[r²SCAN] Y2CuAg (P4/mmm): spectral reflectance R(λ) at 450 nm = 34 %, spectral reflectance R(λ) at 550 nm = 39 %, spectral reflectance R(λ) at 633 nm = 48 %, spectral reflectance R(λ) at 650 nm = 53 %
[r²SCAN] Nb4VMo (P-3m1): spectral reflectance R(λ) at 450 nm = 57 %, spectral reflectance R(λ) at 550 nm = 59 %, spectral reflectance R(λ) at 633 nm = 61 %, spectral reflectance R(λ) at 650 nm = 61 %
[r²SCAN] La2Ag (I4/mcm): spectral reflectance R(λ) at 450 nm = 62 %, spectral reflectance R(λ) at 550 nm = 71 %, spectral reflectance R(λ) at 633 nm = 70 %, spectral reflectance R(λ) at 650 nm = 71 %
[r²SCAN] MgZr6Zn (Pm-3): spectral reflectance R(λ) at 450 nm = 65 %, spectral reflectance R(λ) at 550 nm = 62 %, spectral reflectance R(λ) at 633 nm = 66 %, spectral reflectance R(λ) at 650 nm = 67 %
[r²SCAN] Nb5W2Mo5 (C2/m): spectral reflectance R(λ) at 450 nm = 61 %, spectral reflectance R(λ) at 550 nm = 58 %, spectral reflectance R(λ) at 633 nm = 60 %, spectral reflectance R(λ) at 650 nm = 61 %
[r²SCAN] Rh4IrIn5 (P4/mmm): spectral reflectance R(λ) at 450 nm = 45 %, spectral reflectance R(λ) at 550 nm = 47 %, spectral reflectance R(λ) at 633 nm = 49 %, spectral reflectance R(λ) at 650 nm = 50 %
[r²SCAN+rVV10] Sr2IrN (P4/mmm): spectral reflectance R(λ) at 450 nm = 41 %, spectral reflectance R(λ) at 550 nm = 48 %, spectral reflectance R(λ) at 633 nm = 42 %, spectral reflectance R(λ) at 650 nm = 41 %
[r²SCAN] Nd5Co19B6 (P6/mmm): spectral reflectance R(λ) at 450 nm = 54 %, spectral reflectance R(λ) at 550 nm = 56 %, spectral reflectance R(λ) at 633 nm = 58 %, spectral reflectance R(λ) at 650 nm = 59 %
[r²SCAN] Y6Mg23Au (Fm-3m): spectral reflectance R(λ) at 450 nm = 69 %, spectral reflectance R(λ) at 550 nm = 68 %, spectral reflectance R(λ) at 633 nm = 69 %, spectral reflectance R(λ) at 650 nm = 67 %
[r²SCAN+rVV10] CaLa2Sb2 (P4/mbm): spectral reflectance R(λ) at 450 nm = 41 %, spectral reflectance R(λ) at 550 nm = 36 %, spectral reflectance R(λ) at 633 nm = 37 %, spectral reflectance R(λ) at 650 nm = 36 %
[r²SCAN] Mg5Rh6Si (Cmmm): spectral reflectance R(λ) at 450 nm = 50 %, spectral reflectance R(λ) at 550 nm = 54 %, spectral reflectance R(λ) at 633 nm = 55 %, spectral reflectance R(λ) at 650 nm = 55 %
[r²SCAN] Ca2Pd6Bi (C2/m): spectral reflectance R(λ) at 450 nm = 49 %, spectral reflectance R(λ) at 550 nm = 54 %, spectral reflectance R(λ) at 633 nm = 56 %, spectral reflectance R(λ) at 650 nm = 57 %
[r²SCAN] MgNiSi (P4/nmm): spectral reflectance R(λ) at 450 nm = 36 %, spectral reflectance R(λ) at 550 nm = 44 %, spectral reflectance R(λ) at 633 nm = 47 %, spectral reflectance R(λ) at 650 nm = 49 %
[r²SCAN] ZrRuAl2 (P4/mmm): spectral reflectance R(λ) at 450 nm = 42 %, spectral reflectance R(λ) at 550 nm = 37 %, spectral reflectance R(λ) at 633 nm = 39 %, spectral reflectance R(λ) at 650 nm = 41 %
[r²SCAN] Y3NiPd2In3 (P-62m): spectral reflectance R(λ) at 450 nm = 48 %, spectral reflectance R(λ) at 550 nm = 54 %, spectral reflectance R(λ) at 633 nm = 48 %, spectral reflectance R(λ) at 650 nm = 47 %
[r²SCAN] La2Ru5B4 (Fmmm): spectral reflectance R(λ) at 450 nm = 46 %, spectral reflectance R(λ) at 550 nm = 43 %, spectral reflectance R(λ) at 633 nm = 44 %, spectral reflectance R(λ) at 650 nm = 44 %
[r²SCAN] TlNi2Se2 (I4/mmm): spectral reflectance R(λ) at 450 nm = 35 %, spectral reflectance R(λ) at 550 nm = 37 %, spectral reflectance R(λ) at 633 nm = 31 %, spectral reflectance R(λ) at 650 nm = 32 %
[r²SCAN] ScZr4Pt5Sn5 (R3m): spectral reflectance R(λ) at 450 nm = 55 %, spectral reflectance R(λ) at 550 nm = 50 %, spectral reflectance R(λ) at 633 nm = 44 %, spectral reflectance R(λ) at 650 nm = 43 %
[r²SCAN] Zr6AgTe2 (P-62m): spectral reflectance R(λ) at 450 nm = 50 %, spectral reflectance R(λ) at 550 nm = 55 %, spectral reflectance R(λ) at 633 nm = 54 %, spectral reflectance R(λ) at 650 nm = 55 %
[r²SCAN] VMnFe4Si2 (R-3m): spectral reflectance R(λ) at 450 nm = 61 %, spectral reflectance R(λ) at 550 nm = 56 %, spectral reflectance R(λ) at 633 nm = 56 %, spectral reflectance R(λ) at 650 nm = 55 %
[r²SCAN] YPdAl (Pbcm): spectral reflectance R(λ) at 450 nm = 41 %, spectral reflectance R(λ) at 550 nm = 55 %, spectral reflectance R(λ) at 633 nm = 60 %, spectral reflectance R(λ) at 650 nm = 60 %
[r²SCAN] Sr3Pd4As4 (Immm): spectral reflectance R(λ) at 450 nm = 34 %, spectral reflectance R(λ) at 550 nm = 42 %, spectral reflectance R(λ) at 633 nm = 42 %, spectral reflectance R(λ) at 650 nm = 43 %
[r²SCAN] CaCu2ZnSi (Imm2): spectral reflectance R(λ) at 450 nm = 61 %, spectral reflectance R(λ) at 550 nm = 60 %, spectral reflectance R(λ) at 633 nm = 57 %, spectral reflectance R(λ) at 650 nm = 57 %
[r²SCAN+rVV10] Sc2Po3 (C2/m): spectral reflectance R(λ) at 450 nm = 38 %, spectral reflectance R(λ) at 550 nm = 41 %, spectral reflectance R(λ) at 633 nm = 47 %, spectral reflectance R(λ) at 650 nm = 48 %
[r²SCAN] CaIn3Sn (Cmcm): spectral reflectance R(λ) at 450 nm = 74 %, spectral reflectance R(λ) at 550 nm = 72 %, spectral reflectance R(λ) at 633 nm = 70 %, spectral reflectance R(λ) at 650 nm = 70 %
[r²SCAN] La3Y2In3 (Immm): spectral reflectance R(λ) at 450 nm = 54 %, spectral reflectance R(λ) at 550 nm = 61 %, spectral reflectance R(λ) at 633 nm = 59 %, spectral reflectance R(λ) at 650 nm = 59 %
[r²SCAN] Sr2Pd2Ag (C2/c): spectral reflectance R(λ) at 450 nm = 43 %, spectral reflectance R(λ) at 550 nm = 47 %, spectral reflectance R(λ) at 633 nm = 50 %, spectral reflectance R(λ) at 650 nm = 51 %
[r²SCAN] Y2WMoC3 (Cm): spectral reflectance R(λ) at 450 nm = 40 %, spectral reflectance R(λ) at 550 nm = 40 %, spectral reflectance R(λ) at 633 nm = 45 %, spectral reflectance R(λ) at 650 nm = 45 %
[r²SCAN] yttrium tetraboride (P4/mbm): spectral reflectance R(λ) at 450 nm = 34 %, spectral reflectance R(λ) at 550 nm = 32 %, spectral reflectance R(λ) at 633 nm = 38 %, spectral reflectance R(λ) at 650 nm = 40 %
[r²SCAN] Mg5Pt4Sn (P4/mmm): spectral reflectance R(λ) at 450 nm = 65 %, spectral reflectance R(λ) at 550 nm = 72 %, spectral reflectance R(λ) at 633 nm = 73 %, spectral reflectance R(λ) at 650 nm = 73 %
[r²SCAN] distrontium silicide (P6_3/mmc): spectral reflectance R(λ) at 450 nm = 51 %, spectral reflectance R(λ) at 550 nm = 47 %, spectral reflectance R(λ) at 633 nm = 47 %, spectral reflectance R(λ) at 650 nm = 47 %
[r²SCAN] Ca5Pt2Ag (I4/mcm): spectral reflectance R(λ) at 450 nm = 44 %, spectral reflectance R(λ) at 550 nm = 59 %, spectral reflectance R(λ) at 633 nm = 64 %, spectral reflectance R(λ) at 650 nm = 64 %